We ran r2SCAN+rVV10 on the etch step *NH + HI(g) → I (on 1 Al) + *NH-H (HI splitting its H-I bond) on AlN(10-10), with one F on each top Al and one H on each top N (0.93 nm² cell) (remark: charges from the smooth valence density) and found that its Bader effective charge of the reacting Al atom at the reaction's saddle point is 2.42 e, its Bader effective charge of the reacting N atom at the reaction's saddle point is -1.91 e, its Bader effective charge of the reacting I atom at the reaction's saddle point is -0.52 e and its Bader effective charge of the reacting H atom at the reaction's saddle point is 0.34 e.
We ran r2SCAN+rVV10 on the reaction O-H* + Al(OMe)3 → O-Al(OMe)2* + MeOH (first ligand exchange) on hydroxylated α-Al2O3(0001), with 15.3 bridging OH per nm² (1.37 nm² cell) (remark: charges from the smooth valence density) and found that its AIM charge of the reacting Al atom in the transition structure is 2.48 e.